Simulation summary

With SevenNet-0 (machine-learned potential), we obtain for CdSiN2 (space group Pna21, #33) a volume per atom of 12.2 Å3/atom. With PBEsol+DMFT, we obtain for substitutional Bi on the Ti site (Bi_Ti) (6-fold site) in Ti3AlN2 MAX phase (1 out of 24) a largest lasting magnetic moment of any d shell in the paramagnetic regime of 0.137 Bohr magnetons and a max. instantaneous d moment of 1.536 Bohr magnetons. Calculations on Ta substituting for W (site 1 of 3) in NbW3Se7Te (space group P3m1) (1 in 9) with HSE06+D3(BJ) yield an electronic density of states near the Fermi level (within about 0.4 eV) of 0.274 states/eV per atom. Calculations on a neutral missing Zn atom (V_Zn) (site 2 of 2) in ordered Ba0.5Sr0.5Zn (space group R3m, #160) (supercell of 28 atoms) with r2SCAN+SOC yield an electronic density of states near the Fermi level (within about 0.4 eV) of 0.930 states/eV per atom.